DFT results

compound; case; functional; remark; reaction energy without zero-point or thermal corrections [eV]; Gibbs free energy of reaction at 200 °C and 1 bar partial pressure of each gas [eV]; Gibbs free energy of reaction at 300 °C and 1 bar partial pressure of each gas [eV]; Gibbs free energy of reaction at 400 °C and 1 bar partial pressure of each gas [eV]
reaction Ru(C2H5)Cp(CO)2(g) + 7 (CH3)2NNH2(g) → Ru(s) + 7 CH3NCH2(g) + 7 HCN(g) + 2 CO(g) + 12 H2(g); -; r2SCAN+rVV10//rev-vdW-DF2; this method missed its lab check, putting depositions too far uphill; 16.87; -0.50; -3.37; -6.28
the reaction WCl5(g) + 9/2 SiH2I2(g) → WSi2(s) + 5/2 SiCl2(g) + 9 HI(g); -; optB88-vdW//rev-vdW-DF2; this method missed its lab check, putting depositions too far uphill; 5.66; 1.52; 0.77; 0.01
the reaction Rh(acac)(cod)(g) + 53/4 O2(g) → Rh(s) + 13 CO2(g) + 7 H2(g) + 5/2 H2O(g); acac: acetylacetonate, cod: 1,5-cyclooctadiene; RPBE//rev-vdW-DF2; this method missed its lab check, putting depositions too far uphill; -51.98; -57.86; -58.87; -59.91
reaction NbH3Cp2(g) + 2 SiCl4(g) + 23/6 H2(g) → NbSi2(s) + CpH(g) + 5/3 CH3CCH(g) + 8 HCl(g); -; optB88-vdW//rev-vdW-DF2; this method missed its lab check, putting depositions too far uphill; 8.05; 4.88; 4.20; 3.54
reaction 5 MoCl4(g) + 16 SiHCl3(g) → Mo5Si3(s) + 13 SiCl4(g) + 16 HCl(g); -; RPBE//rev-vdW-DF2; this method missed its lab check, putting depositions too far uphill; -1.12; -4.31; -4.93; -5.54
the reaction Ni(tmeda)Cl2(g) + 8 SiH2Cl2(g) → NiSi2(s) + tmeda(g) + 6 SiHCl3(g) + 5 H2(g); tmeda: tetramethylethylenediamine; r2SCAN+rVV10//rev-vdW-DF2; this method missed its lab check, putting depositions too far uphill; -1.93; -3.59; -3.87; -4.16
reaction Mo((CH3)3CN)2(N(CH3)2)2(g) + 3 H2(g) → Mo(s) + 4 HCN(g) + 8 CH4(g); -; r2SCAN+rVV10//rev-vdW-DF2; this method missed its lab check, putting depositions too far uphill; 2.34; -3.86; -5.07; -6.27
the reaction 2 Ru(Me-amd)2(CO)2(g) + 4 SiHCl3(g) → Ru2Si3(s) + SiCl4(g) + 4 CH3NCCH2(g) + 4 HCN(g) + 4 CO(g) + 4 H2(g) + 8 HCl(g); Me-amd: N,N'-dimethylacetamidinate; optB88-vdW//rev-vdW-DF2; this method missed its lab check, putting depositions too far uphill; 21.27; 6.15; 3.46; 0.78
reaction 13/6 [Al(N(CH3)2)3]2(g) + TiBr4(g) → Al3Ti(s) + 4/3 AlBr3(g) + 13 CH3NCH2(g) + 13/2 H2(g); -; optB88-vdW//rev-vdW-DF2; this method missed its lab check, putting depositions too far uphill; 23.18; 7.53; 4.79; 2.04
reaction Ir(acac)(CO)2(g) + 9/4 N2H4(g) → Ir(s) + 4 CO(g) + 2 H2(g) + 9/4 N2(g) + 3 CH4(g); acac: acetylacetonate; r2SCAN+rVV10//rev-vdW-DF2; this method missed its lab check, putting depositions too far uphill; 1.14; -5.27; -6.38; -7.49
reaction Ir(CH2CHCH2)3(g) + Al(CH3)3(g) → IrAl(s) + 6 C2H4(g); -; r2SCAN+rVV10//rev-vdW-DF2; this method missed its lab check, putting depositions too far uphill; -0.35; -3.25; -3.82; -4.37
reaction Cu(dmap)2(g) + 2 Al(CH3CH(CH2)CH3)3(g) → CuAl2(s) + Hdmap(g) + CH3N(CH3)CH2C(CH3)O(g) + 6 CH3C(CH2)CH3(g) + 3 H2(g); Hdmap: 1-dimethylamino-2-propanol, dmap: 1-dimethylamino-2-propoxide; r2SCAN+rVV10//rev-vdW-DF2; this method missed its lab check, putting depositions too far uphill; 3.86; -3.02; -4.26; -5.50
reaction 1/2 [ScCl3]2(g) + 9 Al(CH3)2Cl(g) → Al3Sc(s) + 6 Al(CH3)Cl2(g) + 12 CH3(g); -; optB88-vdW//rev-vdW-DF2; this method missed its lab check, putting depositions too far uphill; 22.51; 16.43; 15.39; 14.35
the reaction Ti(N(CH3)2)4(g) + 1/2 [Al(N(CH3)2)3]2(g) + 1/2 H2(g) → TiAl(s) + 4 HN(CH3)2(g) + 3 CH3NCH2(g); -; RPBE//rev-vdW-DF2; this method missed its lab check, putting depositions too far uphill; 4.16; 0.12; -0.68; -1.47
reaction 2 Rh(Me-amd)(CO)2(g) + 9 AlH3(N(CH3)3)(g) → Rh2Al9(s) + 2 CH3NC(CH3)NCH2(g) + 9 N(CH3)3(g) + 4 CO(g) + 29/2 H2(g); Me-amd: N,N'-dimethylacetamidinate; RPBE//rev-vdW-DF2; this method missed its lab check, putting depositions too far uphill; -2.45; -14.35; -16.60; -18.86
reaction Co(EtCp)2(g) → Co(s) + 5/3 cyclo[C(CHCH3)CHCHCHCH](g) + 7/6 C2H4(g); -; optB88-vdW//rev-vdW-DF2; this method missed its lab check, putting depositions too far uphill; 1.90; 0.23; -0.08; -0.39